Simulation summary

[WC] monoclinic HfTiS2Se2 [P2/m], freestanding sheet, 1 layer: CBM depth below vacuum = 5.49 eV
[r2SCAN] InAl2N3, (11-20) film, about 10 Å thick (on the ordered crystal's own axes), with Ga for the outermost In: CBM depth below vacuum = 3.84 eV
[PBEsol] wurtzite SiGe(10-10) surface, 10.2 Å film, hydrogen-capped: CBM depth below vacuum = 3.65 eV
[optB86b-vdW] monoclinic MoSeTe [C2/m], freestanding sheet, 2 layers: CBM depth below vacuum = 4.15 eV